Q: What does r2SCAN+rVV10 give for neutral V_Au (next to 8 Au, 4 Hf and 2 Zr) in ordered Hf₀.₅Zr₀.₅Au (P4mm, #99) (32-atom host supercell, chemical potentials taken from the elemental phases) (remark: doubtful: it includes the strain energy of another functional's geometry)?
A: The E_form is 2.29 eV.

Task: estimate the SevenNet-0 (machine-learned potential) result for neutral Fᵢ in F6 Os1 Rb2 (P3̄m1, #164) (27-atom host supercell, chemical potentials taken from the elemental phases).
Answer: E_form -1.81 eV

Task: estimate the DFT-r2SCAN result for neutral V_Al (site 3 of 3) in Al6 P5 Sb1 (C2, #5) (36-atom host supercell, chemical potentials taken from the elemental phases).
Answer: E_form 5.25 eV

Task: estimate the r2SCAN+D3(BJ)-ATM+SOC result for a neutral F vacancy in LaRhPF (P4/nmm) (32-atom cell, from the pure elements) (remark: doubtful: it includes the strain energy of another functional's geometry).
Answer: E_form 6.20 eV

Q: What does PET-OMat-S (machine-learned potential) give for neutral V_Ga in C1 Ga1 Nb1 Ti1 (P3̄m1, #164) (32-atom host supercell, chemical potentials taken from the elemental phases)?
A: The E_form is 2.65 eV.

Q: What does DFT-r2SCAN give for neutral V_Ru in H6 Mg2 Ru1 (Fm3̄m, #225) (72-atom host supercell, chemical potentials taken from the elemental phases) (remark: doubtful: it includes the strain energy of another functional's geometry)?
A: The E_form is 7.81 eV.

Task: estimate the DFT (LDA) result for neutral V_P (site 1 of 2) in Al3 N2 P1 (Cm, #8) (36-atom host supercell, chemical potentials taken from the elemental phases).
Answer: E_form 1.70 eV

Task: estimate the DFT-PBEsol result for neutral V_Ti in Ga2 N1 Ti3 (P4₁32, #213) (24-atom host supercell, chemical potentials taken from the elemental phases).
Answer: E_form 3.03 eV

Task: estimate the DFT-PBEsol result for neutral Te_Cd (site 2 of 4) in ordered Cd₀.₅Zn₀.₅Se₀.₈₇₅Te₀.₁₂₅ (Pm, #6) (32-atom host supercell, chemical potentials taken from the elemental phases).
Answer: E_form 2.66 eV

Q: What does SevenNet-l3i5 (machine-learned potential) give for a neutral O vacancy (5-fold site) in KLiMgO2 (C2/m) (30-atom cell, from the pure elements)?
A: The E_form is 6.12 eV.

Task: estimate the DFT-PBEsol result for neutral v_V in C2 Ti2 V1 (C2/m, #12) (30-atom host supercell, chemical potentials taken from the elemental phases).
Answer: E_form 4.15 eV

Q: What does DFT-r2SCAN give for neutral V_Co in Co1 Cr1 Mg1 S4 (Imma, #74) (28-atom host supercell, chemical potentials taken from the elemental phases) (remark: doubtful: it includes the strain energy of another functional's geometry)?
A: The E_form is 3.86 eV.

Q: What does DFT-r2SCAN give for neutral As_In (next to 6 As) in As2 In3 Sb1 (P3̄m1, #164) (24-atom host supercell, chemical potentials taken from the elemental phases) (remark: doubtful: it includes the strain energy of another functional's geometry)?
A: The E_form is 0.78 eV.

Q: What does r2SCAN+rVV10 give for a neutral Sb-on-As antisite (site 2 of 3) in Ga8P2As3Sb3 (P3m1) (48-atom cell, from the pure elements)?
A: The E_form is 0.50 eV.

Q: What does DFT (LDA) give for a neutral Si interstitial in HfSiS (P4/nmm) (24-atom cell, from the pure elements) (remark: doubtful: it includes the strain energy of another functional's geometry)?
A: The E_form is 4.71 eV.

Q: What does DFT-HSE06 give for neutral Zrᵢ in Sc1 Zr4 (C2/m, #12) (in the scandium-rich limit, using a cell of 30 atoms) (remark: doubtful: it includes the strain energy of another functional's geometry)?
A: The E_form is 2.56 eV.